Computed values

Compound; Symmetry; Method; ΔEf [eV atom⁻¹]
CaGeAs2O8; C2/m; DFT (PBEsol); -1.75